Relaxed structures from a DFT study of these cases:
- tetrakis(dimethylamido)hafnium adsorbed on a full inhibitor layer of aniline (bound by aniline → aniline*; 0.9 per nm²) on amorphous Al2O3 with 7.2 F per nm²
- the reaction [C6H6N]H* + Hf(NMe2)4 → [C6H6N]Hf(NMe2)3* + HNMe2 (Hf(NMe2)4 = tetrakis(dimethylamido)hafnium) at a full inhibitor layer of aniline (bound by aniline → aniline*; 0.9 per nm²) on amorphous Al2O3 with 7.2 F per nm²
- the reaction Hf(NMe2)4 → Hf(NMe2)3* + NMe2* (Hf(NMe2)4 = tetrakis(dimethylamido)hafnium) at a full inhibitor layer of aniline (bound by aniline → aniline*; 0.9 per nm²) on amorphous Al2O3 with 7.2 F per nm²

They can include metastable forms and reference structures, such as a clean host or a free molecule. Learned potentials proposed many of the starting structures, and made any amorphous part.

A slab (Al36C14F8H37HfN5O53), relaxed in r2SCAN+rVV10 with the first 52 atoms held:
154
Lattice="10.3634 0 0 -0.0736 10.699 0 0 0 30" pbc="T T F"
H 0.559 4.656 6
H 9.607 0.713 6.199
H 5.632 10.403 6.731
O 0.467 5.129 6.829
O 9.748 10.666 6.761
H 9.216 6.821 7.071
O 5.081 10.394 7.52
H 5.85 3.325 7.611
H 1.074 0.032 7.696
O 8.667 6.339 7.703
O 9.895 2.857 7.856
O 7.309 9.059 7.923
O 7.394 1.112 8.008
O 5.21 2.731 8.013
O 2.407 3.369 8.13
Al 9.449 4.684 8.081
Al 1.776 5.05 8.104
O 2.843 6.349 8.106
Al 8.641 10.293 8.097
O 1.708 0.529 8.281
Al 1.059 2.227 8.485
Al 5.694 1.061 8.626
O 7.882 4.029 8.639
O 9.609 8.793 8.656
Al 8.473 2.212 8.85
Al 5.698 9.097 8.78
Al 8.071 7.672 8.858
O 3.776 9.044 9.201
Al 3.864 3.176 9.336
O 0.419 4.942 9.326
O 9.387 0.712 9.424
Al 3.141 7.388 9.432
O 4.031 1.361 9.509
O 6.329 7.542 9.528
Al 2.936 10.63 9.5
O 5.972 10.427 9.972
Al 6.879 4.149 10.114
O 0.801 2.328 10.245
O 5.134 4.168 10.174
Al 10.305 8.272 10.16
O 1.593 7.613 10.329
O 9.011 7.104 10.36
O 7.605 2.534 10.503
O 2.728 4.054 10.619
Al 0.226 0.58 10.739
O 4.096 6.629 10.674
Al 0.954 4.024 10.781
O 1.936 10.629 10.955
O 7.274 5.504 11.122
Al 5.875 6.843 11.183
O 9.971 9.604 11.252
Al 4.009 4.947 11.604
Al 8.876 5.937 11.708
Al 5.919 10.087 11.678
O 10.071 4.628 11.874
Al 8.149 1.849 12.03
Al 1.991 7.246 12.045
O 9.807 1.239 12.233
O 6.368 8.373 12.204
O 7.044 0.553 12.479
O 2.486 5.637 12.521
O 5.221 5.724 12.637
O 0.319 7.469 12.668
Al 2.611 10.429 12.688
O 4.487 10.539 12.664
Al 10.097 9.162 12.909
O 2.771 8.545 12.983
O 8.082 3.242 13.091
O 2.339 1.431 13.32
O 5.264 2.471 13.276
O 8.634 5.934 13.528
O 0.906 10.216 13.606
Al 0.478 1.249 13.74
F 0.483 3.032 13.733
Al 9.58 4.286 13.741
Al 5.737 0.704 13.91
Al 7.077 8.429 13.929
Al 3.653 2.351 14.016
O 8.864 8.572 13.991
Al 6.686 3.17 14.172
Al 2.283 5.229 14.266
Al 9.984 6.963 14.347
Al 5.152 5.926 14.383
O 3.323 3.924 14.516
O 0.581 5.461 14.457
Al 2.779 8.142 14.727
O 6.657 9.97 14.655
O 3.488 6.535 14.835
O 6.501 7.042 14.824
F 4.287 1.051 15.047
O 6.203 4.624 14.968
O 9.536 1.239 15.072
O 6.829 1.686 15.073
F 1.077 7.901 15.174
Al 7.959 0.407 15.377
O 8.793 4.075 15.392
Al 7.694 5.595 15.399
F 3.422 9.341 15.646
F 9.043 6.764 15.874
F 0.827 3.331 16.242
Al 9.634 2.652 16.372
H 1.521 0.626 16.647
H 0.054 10.243 16.838
F 8.023 10.607 17
H 5.764 0.085 17.081
C 0.742 0.286 17.347
N 7.186 5.547 17.363
F 8.198 2.729 17.464
H 5.258 3.72 17.539
H 7.444 4.593 17.635
H 4.682 1.35 17.672
C 4.9 4.731 17.706
C 5.793 5.796 17.674
N 10.299 1.411 17.843
H 6.053 7.929 17.802
H 2.844 4.16 17.907
C 3.55 4.981 17.921
H 7.78 6.182 17.893
C 5.354 7.102 17.86
C 5.301 0.491 17.977
C 3.102 6.281 18.125
C 4.005 7.338 18.1
H 1.778 2.393 18.223
H 3.664 8.356 18.238
H 1.193 10.482 18.167
H 2.047 6.47 18.291
H 4.525 10.429 18.352
C 0.826 2.198 18.724
N 6.269 0.844 18.989
Hf 8.333 1.006 18.997
H 0.375 3.156 18.993
H 8.227 7.971 19.509
H 7.143 3.68 19.62
H 1.05 1.668 19.659
H 0.193 8.771 19.828
H 6.893 9.11 19.817
N 8.806 9.964 19.924
H 4.872 2.064 20.03
C 7.909 8.844 20.111
C 5.552 1.213 20.202
H 8.617 4.51 20.186
H 0.46 10.459 20.282
C 7.914 3.685 20.396
C 10.132 9.621 20.388
N 8.571 2.399 20.473
H 4.929 0.378 20.559
H 6.24 1.484 21.004
H 7.889 8.509 21.16
H 7.409 3.933 21.341
H 10.122 9.333 21.45
C 9.409 2.31 21.646
H 10.234 3.042 21.623
H 9.848 1.315 21.735
H 8.835 2.503 22.565

A slab (Al36C14F8H37HfN5O53), relaxed in r2SCAN+rVV10 with the first 52 atoms held:
154
Lattice="10.3634 0 0 -0.0736 10.699 0 0 0 30" pbc="T T F"
H 0.559 4.656 6
H 9.607 0.713 6.199
H 5.632 10.403 6.731
O 0.467 5.129 6.829
O 9.748 10.666 6.761
H 9.216 6.821 7.071
O 5.081 10.394 7.52
H 5.85 3.325 7.611
H 1.074 0.032 7.696
O 8.667 6.339 7.703
O 9.895 2.857 7.856
O 7.309 9.059 7.923
O 7.394 1.112 8.008
O 5.21 2.731 8.013
O 2.407 3.369 8.13
Al 9.449 4.684 8.081
Al 1.776 5.05 8.104
O 2.843 6.349 8.106
Al 8.641 10.293 8.097
O 1.708 0.529 8.281
Al 1.059 2.227 8.485
Al 5.694 1.061 8.626
O 7.882 4.029 8.639
O 9.609 8.793 8.656
Al 8.473 2.212 8.85
Al 5.698 9.097 8.78
Al 8.071 7.672 8.858
O 3.776 9.044 9.201
Al 3.864 3.176 9.336
O 0.419 4.942 9.326
O 9.387 0.712 9.424
Al 3.141 7.388 9.432
O 4.031 1.361 9.509
O 6.329 7.542 9.528
Al 2.936 10.63 9.5
O 5.972 10.427 9.972
Al 6.879 4.149 10.114
O 0.801 2.328 10.245
O 5.134 4.168 10.174
Al 10.305 8.272 10.16
O 1.593 7.613 10.329
O 9.011 7.104 10.36
O 7.605 2.534 10.503
O 2.728 4.054 10.619
Al 0.226 0.58 10.739
O 4.096 6.629 10.674
Al 0.954 4.024 10.781
O 1.936 10.629 10.955
O 7.274 5.504 11.122
Al 5.875 6.843 11.183
O 9.971 9.604 11.252
Al 4.009 4.947 11.604
Al 8.877 5.946 11.705
Al 5.908 10.093 11.684
O 10.063 4.609 11.878
Al 8.143 1.842 12.035
Al 1.983 7.239 12.04
O 9.812 1.254 12.236
O 6.36 8.374 12.209
O 7.031 0.558 12.487
O 2.472 5.626 12.514
O 5.218 5.717 12.638
O 0.303 7.443 12.657
Al 2.605 10.421 12.689
O 4.477 10.538 12.674
Al 10.087 9.139 12.905
O 2.762 8.537 12.963
O 8.066 3.233 13.109
O 2.317 1.425 13.332
O 5.241 2.456 13.303
O 8.628 5.931 13.516
O 0.898 10.193 13.594
Al 9.551 4.302 13.705
Al 0.47 1.214 13.753
Al 5.729 0.688 13.943
F 0.424 3.01 13.868
Al 7.068 8.434 13.939
O 8.857 8.549 13.988
Al 3.629 2.333 14.051
Al 6.657 3.153 14.179
Al 2.276 5.234 14.261
Al 5.146 5.93 14.383
Al 9.97 6.95 14.357
O 3.271 3.903 14.539
O 0.566 5.435 14.471
Al 2.788 8.142 14.711
O 6.647 9.969 14.668
O 3.483 6.531 14.807
O 6.494 7.039 14.826
O 6.19 4.617 14.961
F 4.284 1.049 15.078
O 9.514 1.208 15.08
O 6.834 1.686 15.113
F 1.087 7.872 15.141
O 8.773 4.105 15.392
Al 7.645 5.614 15.441
Al 7.93 0.377 15.475
F 3.517 9.342 15.549
F 9.016 6.744 15.882
Al 9.588 2.709 16.152
H 1.401 0.066 16.371
F 0.815 3.036 16.51
H 10.261 9.718 16.541
F 8.109 10.381 16.99
C 0.717 10.182 17.09
H 4.82 3.992 17.26
N 7.052 5.514 17.372
H 1.388 9.369 17.431
H 5.363 0.458 17.511
F 8.619 2.363 17.495
C 4.629 5.02 17.532
C 5.675 5.931 17.632
H 7.157 4.535 17.654
H 2.52 4.719 17.722
C 3.329 5.44 17.79
C 5.43 7.26 17.948
H 7.676 6.054 17.973
H 6.256 7.963 18.001
H 6.078 2.775 18.117
C 3.076 6.765 18.125
N 0.327 0.273 18.194
C 4.127 7.675 18.193
H 2.099 1.448 18.253
H 2.064 7.09 18.338
H 3.935 8.712 18.437
C 5.67 0.173 18.536
H 5.935 9.838 18.503
C 1.501 0.778 18.893
H 4.751 0.209 19.148
Hf 8.775 0.561 19.091
N 6.707 1.009 19.078
C 6.252 2.37 19.134
H 10.09 8.537 19.064
H 10.29 3.268 19.239
H 2.095 10.65 19.196
H 8.709 7.44 19.318
H 6.987 3.009 19.633
H 5.293 2.473 19.67
H 1.225 1.319 19.797
C 9.281 8.288 19.753
N 8.432 9.431 19.985
C 9.876 3.229 20.25
H 9.184 4.082 20.37
N 9.223 1.967 20.5
H 6.769 8.237 20.529
H 9.726 7.904 20.684
H 0.347 3.403 20.948
C 7.363 9.091 20.901
H 6.687 9.937 21.031
C 8.716 1.893 21.853
H 7.751 8.797 21.889
H 8.235 0.93 22.034
H 7.97 2.68 22.052
H 9.52 2.01 22.594

A slab (Al36C14F8H37HfN5O53), relaxed in r2SCAN+rVV10 with the first 52 atoms held:
154
Lattice="10.3634 0 0 -0.0736 10.699 0 0 0 30" pbc="T T F"
H 0.559 4.656 6
H 9.607 0.713 6.199
H 5.632 10.403 6.731
O 0.467 5.129 6.829
O 9.748 10.666 6.761
H 9.216 6.821 7.071
O 5.081 10.394 7.52
H 5.85 3.325 7.611
H 1.074 0.032 7.696
O 8.667 6.339 7.703
O 9.895 2.857 7.856
O 7.309 9.059 7.923
O 7.394 1.112 8.008
O 5.21 2.731 8.013
O 2.407 3.369 8.13
Al 9.449 4.684 8.081
Al 1.776 5.05 8.104
O 2.843 6.349 8.106
Al 8.641 10.293 8.097
O 1.708 0.529 8.281
Al 1.059 2.227 8.485
Al 5.694 1.061 8.626
O 7.882 4.029 8.639
O 9.609 8.793 8.656
Al 8.473 2.212 8.85
Al 5.698 9.097 8.78
Al 8.071 7.672 8.858
O 3.776 9.044 9.201
Al 3.864 3.176 9.336
O 0.419 4.942 9.326
O 9.387 0.712 9.424
Al 3.141 7.388 9.432
O 4.031 1.361 9.509
O 6.329 7.542 9.528
Al 2.936 10.63 9.5
O 5.972 10.427 9.972
Al 6.879 4.149 10.114
O 0.801 2.328 10.245
O 5.134 4.168 10.174
Al 10.305 8.272 10.16
O 1.593 7.613 10.329
O 9.011 7.104 10.36
O 7.605 2.534 10.503
O 2.728 4.054 10.619
Al 0.226 0.58 10.739
O 4.096 6.629 10.674
Al 0.954 4.024 10.781
O 1.936 10.629 10.955
O 7.274 5.504 11.122
Al 5.875 6.843 11.183
O 9.971 9.604 11.252
Al 4.009 4.947 11.604
Al 8.876 5.937 11.707
Al 5.919 10.088 11.678
O 10.071 4.628 11.874
Al 8.149 1.848 12.029
Al 1.991 7.247 12.045
O 9.807 1.24 12.232
O 6.365 8.372 12.204
O 7.044 0.553 12.479
O 2.485 5.638 12.52
O 5.22 5.722 12.637
O 0.318 7.47 12.669
Al 2.611 10.43 12.687
O 4.486 10.537 12.665
Al 10.097 9.162 12.909
O 2.771 8.544 12.983
O 8.082 3.242 13.091
O 2.338 1.434 13.316
O 5.266 2.471 13.272
O 8.634 5.935 13.528
O 0.906 10.217 13.606
Al 0.478 1.249 13.74
F 0.482 3.031 13.735
Al 9.58 4.286 13.741
Al 5.735 0.703 13.911
Al 7.074 8.428 13.928
Al 3.654 2.353 14.009
O 8.863 8.574 13.992
Al 6.686 3.169 14.171
Al 2.283 5.23 14.265
Al 9.984 6.963 14.348
Al 5.15 5.923 14.383
O 3.328 3.927 14.507
O 0.582 5.46 14.458
Al 2.779 8.142 14.726
O 6.654 9.97 14.653
O 3.487 6.535 14.834
O 6.5 7.041 14.822
F 4.285 1.053 15.043
O 6.204 4.623 14.966
O 9.532 1.239 15.071
O 6.826 1.686 15.073
F 1.077 7.901 15.174
Al 7.956 0.407 15.375
O 8.794 4.077 15.393
Al 7.692 5.596 15.399
F 3.423 9.343 15.64
F 9.043 6.764 15.874
F 0.827 3.323 16.245
Al 9.632 2.651 16.374
H 1.502 0.611 16.643
H 0.036 10.229 16.848
F 8.011 10.612 16.999
H 5.702 10.682 17.111
C 0.727 0.275 17.349
N 7.177 5.558 17.362
F 8.205 2.748 17.472
H 4.661 1.257 17.609
H 5.293 3.688 17.558
H 7.452 4.612 17.644
C 4.908 4.693 17.704
C 5.776 5.779 17.664
N 10.285 1.402 17.844
C 5.304 7.076 17.829
H 5.984 7.918 17.762
H 2.864 4.078 17.894
C 3.551 4.914 17.905
H 7.755 6.209 17.889
C 5.295 0.435 17.975
C 3.07 6.206 18.084
C 3.948 7.283 18.053
H 1.768 2.375 18.232
H 2.009 6.371 18.233
H 3.581 8.295 18.172
H 1.182 10.476 18.17
H 4.532 10.382 18.395
C 0.811 2.188 18.727
N 6.245 0.875 18.973
Hf 8.309 1.017 18.995
H 0.363 3.151 18.985
H 8.164 7.977 19.485
H 7.19 3.742 19.614
H 1.024 1.662 19.667
H 0.124 8.74 19.813
H 6.839 9.127 19.789
H 4.818 2.155 19.896
N 8.758 9.964 19.913
C 5.501 1.324 20.142
C 7.85 8.85 20.088
H 8.706 4.507 20.158
H 0.424 10.425 20.254
C 7.965 3.719 20.385
C 10.081 9.6 20.37
H 4.875 0.511 20.544
N 8.562 2.405 20.474
H 6.17 1.656 20.936
H 7.82 8.508 21.135
H 7.481 4.006 21.33
H 10.075 9.318 21.434
H 10.229 2.999 21.643
H 9.802 1.28 21.737
C 9.388 2.286 21.654
H 8.811 2.485 22.57

A slab (Al36C14F8H37HfN5O53), relaxed in r2SCAN+rVV10 with the first 52 atoms held:
154
Lattice="10.3634 0 0 -0.0736 10.699 0 0 0 30" pbc="T T F"
H 0.559 4.656 6
H 9.607 0.713 6.199
H 5.632 10.403 6.731
O 0.467 5.129 6.829
O 9.748 10.666 6.761
H 9.216 6.821 7.071
O 5.081 10.394 7.52
H 5.85 3.325 7.611
H 1.074 0.032 7.696
O 8.667 6.339 7.703
O 9.895 2.857 7.856
O 7.309 9.059 7.923
O 7.394 1.112 8.008
O 5.21 2.731 8.013
O 2.407 3.369 8.13
Al 9.449 4.684 8.081
Al 1.776 5.05 8.104
O 2.843 6.349 8.106
Al 8.641 10.293 8.097
O 1.708 0.529 8.281
Al 1.059 2.227 8.485
Al 5.694 1.061 8.626
O 7.882 4.029 8.639
O 9.609 8.793 8.656
Al 8.473 2.212 8.85
Al 5.698 9.097 8.78
Al 8.071 7.672 8.858
O 3.776 9.044 9.201
Al 3.864 3.176 9.336
O 0.419 4.942 9.326
O 9.387 0.712 9.424
Al 3.141 7.388 9.432
O 4.031 1.361 9.509
O 6.329 7.542 9.528
Al 2.936 10.63 9.5
O 5.972 10.427 9.972
Al 6.879 4.149 10.114
O 0.801 2.328 10.245
O 5.134 4.168 10.174
Al 10.305 8.272 10.16
O 1.593 7.613 10.329
O 9.011 7.104 10.36
O 7.605 2.534 10.503
O 2.728 4.054 10.619
Al 0.226 0.58 10.739
O 4.096 6.629 10.674
Al 0.954 4.024 10.781
O 1.936 10.629 10.955
O 7.274 5.504 11.122
Al 5.875 6.843 11.183
O 9.971 9.604 11.252
Al 4.009 4.947 11.604
Al 8.875 5.951 11.707
Al 5.897 10.085 11.68
O 10.074 4.628 11.876
Al 8.148 1.83 12.034
Al 1.984 7.237 12.039
O 9.817 1.248 12.245
O 6.343 8.37 12.216
O 7.039 0.537 12.472
O 2.481 5.628 12.521
O 5.217 5.721 12.637
O 0.313 7.446 12.661
Al 2.602 10.422 12.692
O 4.476 10.542 12.676
Al 10.075 9.145 12.906
O 2.765 8.532 12.971
O 8.087 3.248 13.08
O 2.316 1.412 13.346
O 5.256 2.461 13.269
O 8.621 5.918 13.525
O 0.889 10.188 13.613
Al 9.561 4.3 13.693
Al 0.449 1.214 13.783
F 0.454 3.028 13.84
Al 5.789 0.685 13.934
Al 7.058 8.448 13.95
O 8.838 8.504 13.939
Al 3.651 2.32 14.015
Al 6.675 3.154 14.136
Al 2.274 5.214 14.259
Al 5.145 5.929 14.375
Al 9.963 6.96 14.351
O 3.281 3.885 14.526
O 0.568 5.446 14.472
Al 2.781 8.123 14.706
O 6.636 9.965 14.705
O 3.479 6.51 14.839
O 6.48 7.045 14.847
O 6.208 4.618 14.929
O 6.889 1.692 15.045
F 4.318 1.054 15.07
O 9.541 1.281 15.131
F 1.084 7.881 15.168
O 8.782 4.119 15.396
Al 7.656 5.622 15.391
F 3.528 9.287 15.587
Al 7.873 0.338 15.7
F 9.009 6.749 15.882
Al 9.641 2.756 16.144
F 0.854 3.176 16.507
F 8.937 9.892 16.481
H 0.874 10.054 16.457
H 1.982 0.793 16.563
H 5.082 3.713 16.929
H 5.36 9.693 17.109
C 1.439 10.68 17.146
H 5.207 1.3 17.306
C 4.782 4.619 17.433
N 7.119 5.443 17.378
H 6.923 8.901 17.354
N 7.072 0.313 17.492
H 2.711 4.078 17.455
F 8.814 2.362 17.587
H 7.442 4.503 17.614
H 2.271 10.086 17.555
H 6.57 2.343 17.731
C 3.441 4.83 17.731
C 6.295 9.729 17.68
C 5.718 5.597 17.752
C 6.131 1.363 17.89
H 7.687 6.085 17.931
H 0.328 8.344 18.103
N 0.67 0.5 18.197
C 3.032 6.008 18.344
C 5.319 6.759 18.396
H 1.935 2.157 18.526
Hf 9.064 0.088 18.59
H 1.982 6.171 18.558
H 9.709 6.978 18.643
C 3.976 6.97 18.681
H 6.057 7.495 18.676
H 6.045 9.589 18.742
C 10.118 7.958 18.949
H 5.865 1.27 18.951
C 1.458 1.34 19.083
H 3.674 7.89 19.169
N 9.074 8.88 19.335
H 2.262 0.764 19.57
H 7.644 2.777 19.653
H 0.456 7.762 19.776
H 0.837 1.783 19.863
H 7.797 7.38 20.115
N 8.7 1.093 20.336
C 8.267 8.338 20.4
C 8.079 2.379 20.567
H 7.469 9.029 20.682
H 8.812 3.113 20.94
H 7.28 2.313 21.321
H 8.861 8.128 21.304
H 9.751 10.368 21.408
C 9.282 0.601 21.574
H 9.993 1.33 21.991
H 8.516 0.421 22.343

A slab (Al36C6F8H13NO53), relaxed in r2SCAN+rVV10 with the first 52 atoms held:
117
Lattice="10.3634 0 0 -0.0736 10.699 0 0 0 25" pbc="T T F"
H 0.559 4.656 6
H 9.607 0.713 6.199
H 5.632 10.403 6.731
O 0.467 5.129 6.829
O 9.748 10.666 6.761
H 9.216 6.821 7.071
O 5.081 10.394 7.52
H 5.85 3.325 7.611
H 1.074 0.032 7.696
O 8.667 6.339 7.703
O 9.895 2.857 7.856
O 7.309 9.059 7.923
O 7.394 1.112 8.008
O 5.21 2.731 8.013
O 2.407 3.369 8.13
Al 9.449 4.684 8.081
Al 1.776 5.05 8.104
O 2.843 6.349 8.106
Al 8.641 10.293 8.097
O 1.708 0.529 8.281
Al 1.059 2.227 8.485
Al 5.694 1.061 8.626
O 7.882 4.029 8.639
O 9.609 8.793 8.656
Al 8.473 2.212 8.85
Al 5.698 9.097 8.78
Al 8.071 7.672 8.858
O 3.776 9.044 9.201
Al 3.864 3.176 9.336
O 0.419 4.942 9.326
O 9.387 0.712 9.424
Al 3.141 7.388 9.432
O 4.031 1.361 9.509
O 6.329 7.542 9.528
Al 2.936 10.63 9.5
O 5.972 10.427 9.972
Al 6.879 4.149 10.114
O 0.801 2.328 10.245
O 5.134 4.168 10.174
Al 10.305 8.272 10.16
O 1.593 7.613 10.329
O 9.011 7.104 10.36
O 7.605 2.534 10.503
O 2.728 4.054 10.619
Al 0.226 0.58 10.739
O 4.096 6.629 10.674
Al 0.954 4.024 10.781
O 1.936 10.629 10.955
O 7.274 5.504 11.122
Al 5.875 6.843 11.183
O 9.971 9.604 11.252
Al 4.009 4.947 11.604
Al 8.876 5.944 11.703
Al 5.901 10.093 11.683
O 10.067 4.61 11.88
Al 8.141 1.839 12.036
Al 1.989 7.243 12.042
O 9.813 1.253 12.241
O 6.35 8.372 12.202
O 7.029 0.555 12.477
O 2.478 5.63 12.518
O 5.217 5.715 12.638
O 0.312 7.449 12.66
Al 2.602 10.427 12.693
O 4.47 10.545 12.668
Al 10.082 9.145 12.905
O 2.766 8.537 12.979
O 8.069 3.229 13.107
O 2.314 1.423 13.345
O 5.252 2.457 13.319
O 8.628 5.927 13.515
O 0.896 10.191 13.604
Al 9.559 4.294 13.703
Al 0.455 1.212 13.772
Al 5.744 0.688 13.941
F 0.428 3.006 13.888
Al 7.06 8.439 13.931
O 8.847 8.541 13.967
Al 3.636 2.327 14.053
Al 6.674 3.143 14.201
Al 2.277 5.229 14.26
Al 9.973 6.955 14.348
Al 5.143 5.924 14.381
O 3.267 3.896 14.546
O 0.57 5.437 14.468
Al 2.771 8.136 14.723
O 6.616 9.963 14.651
O 3.481 6.526 14.828
O 6.491 7.037 14.816
O 6.19 4.617 14.968
F 4.288 1.039 15.081
O 9.518 1.185 15.109
O 6.852 1.664 15.116
F 1.071 7.877 15.161
O 8.763 4.112 15.37
Al 7.657 5.625 15.392
Al 7.929 0.329 15.529
F 3.416 9.338 15.629
F 9.025 6.75 15.866
Al 9.481 2.694 16.181
F 0.701 2.974 16.626
F 8.129 10.168 16.917
F 8.433 2.381 17.447
N 7.164 5.532 17.363
H 5.168 3.768 17.53
H 7.39 4.575 17.647
C 4.846 4.79 17.7
C 5.774 5.824 17.673
H 6.112 7.947 17.809
H 2.778 4.278 17.935
C 3.507 5.08 17.933
H 7.774 6.15 17.893
C 5.383 7.144 17.865
C 3.107 6.396 18.144
C 4.045 7.423 18.113
H 2.064 6.62 18.332
H 3.738 8.45 18.262

A slab (Al36C14F8H37HfN5O53), relaxed in r2SCAN+rVV10 with the first 52 atoms held:
154
Lattice="10.3634 0 0 -0.0736 10.699 0 0 0 30" pbc="T T F"
H 0.559 4.656 6
H 9.607 0.713 6.199
H 5.632 10.403 6.731
O 0.467 5.129 6.829
O 9.748 10.666 6.761
H 9.216 6.821 7.071
O 5.081 10.394 7.52
H 5.85 3.325 7.611
H 1.074 0.032 7.696
O 8.667 6.339 7.703
O 9.895 2.857 7.856
O 7.309 9.059 7.923
O 7.394 1.112 8.008
O 5.21 2.731 8.013
O 2.407 3.369 8.13
Al 9.449 4.684 8.081
Al 1.776 5.05 8.104
O 2.843 6.349 8.106
Al 8.641 10.293 8.097
O 1.708 0.529 8.281
Al 1.059 2.227 8.485
Al 5.694 1.061 8.626
O 7.882 4.029 8.639
O 9.609 8.793 8.656
Al 8.473 2.212 8.85
Al 5.698 9.097 8.78
Al 8.071 7.672 8.858
O 3.776 9.044 9.201
Al 3.864 3.176 9.336
O 0.419 4.942 9.326
O 9.387 0.712 9.424
Al 3.141 7.388 9.432
O 4.031 1.361 9.509
O 6.329 7.542 9.528
Al 2.936 10.63 9.5
O 5.972 10.427 9.972
Al 6.879 4.149 10.114
O 0.801 2.328 10.245
O 5.134 4.168 10.174
Al 10.305 8.272 10.16
O 1.593 7.613 10.329
O 9.011 7.104 10.36
O 7.605 2.534 10.503
O 2.728 4.054 10.619
Al 0.226 0.58 10.739
O 4.096 6.629 10.674
Al 0.954 4.024 10.781
O 1.936 10.629 10.955
O 7.274 5.504 11.122
Al 5.875 6.843 11.183
O 9.971 9.604 11.252
Al 4.009 4.947 11.604
Al 8.882 5.936 11.68
Al 5.903 10.09 11.687
O 10.065 4.596 11.869
Al 8.135 1.849 12.039
Al 1.992 7.25 12.046
O 9.806 1.257 12.242
O 6.35 8.367 12.214
O 7.022 0.564 12.484
O 2.476 5.631 12.523
O 5.213 5.71 12.651
O 0.327 7.467 12.671
Al 2.602 10.429 12.698
O 4.471 10.553 12.672
Al 10.085 9.146 12.909
O 2.773 8.541 12.985
O 8.045 3.247 13.102
O 5.232 2.471 13.332
O 2.309 1.433 13.351
O 8.647 5.963 13.451
O 0.893 10.201 13.605
Al 9.515 4.333 13.692
Al 0.458 1.222 13.76
Al 5.735 0.697 13.938
F 0.373 3.013 13.9
Al 7.06 8.406 13.951
O 8.848 8.564 13.993
Al 3.622 2.336 14.08
Al 6.655 3.173 14.199
Al 2.259 5.233 14.264
Al 9.933 6.949 14.34
Al 5.147 5.934 14.396
O 0.549 5.439 14.486
O 3.216 3.886 14.591
Al 2.756 8.139 14.731
O 6.618 9.953 14.654
O 3.467 6.525 14.847
O 6.492 7.021 14.86
O 6.136 4.605 15.026
F 4.295 1.042 15.093
O 9.507 1.177 15.112
O 6.869 1.678 15.102
F 1.055 7.876 15.173
O 8.727 4.118 15.369
Al 7.916 0.315 15.485
F 3.383 9.358 15.625
Al 7.581 5.587 15.663
F 8.994 6.729 15.872
Al 9.482 2.7 16.118
F 0.711 2.972 16.545
F 8.094 10.426 17.015
H 5.896 2.792 17.158
H 6.476 4.56 17.383
N 7.088 5.37 17.491
F 8.608 2.669 17.587
H 10.052 4.756 17.593
H 7.675 7.987 17.811
C 6.203 6.41 17.919
H 0.627 6.798 17.895
C 6.649 7.729 18.045
H 5.589 1.358 18.114
C 5.508 2.457 18.123
H 4.491 5.118 18.062
H 4.432 2.694 18.154
C 4.851 6.138 18.162
H 9.29 6.95 18.383
C 5.773 8.739 18.412
C 3.981 7.155 18.537
H 6.149 9.753 18.477
H 1.825 4.691 18.587
N 10.079 4.999 18.582
C 10.236 6.47 18.615
H 2.94 6.921 18.73
C 4.435 8.461 18.669
H 3.752 9.256 18.942
H 0.848 3.274 19.031
C 0.933 4.353 19.123
N 6.227 3.039 19.23
H 8.452 1.048 19.293
Hf 8.01 4.042 19.424
H 0.187 6.776 19.61
H 10.081 0.921 19.969
C 9.051 1.25 20.181
H 1.029 4.615 20.178
H 5.768 1.425 20.528
C 5.712 2.524 20.488
N 8.998 2.652 20.556
H 4.658 2.808 20.634
H 5.528 5.268 20.728
N 7.62 5.47 20.81
H 8.675 0.614 20.997
H 6.092 6.922 20.98
C 6.286 5.869 21.229
H 6.279 2.915 21.336
H 9.625 5.918 21.282
H 8.544 7.322 21.256
C 8.612 6.254 21.513
H 0.39 2.585 21.742
C 9.686 2.857 21.809
H 9.624 3.896 22.133
H 6.165 5.751 22.315
H 9.253 2.236 22.608
H 8.485 6.171 22.602
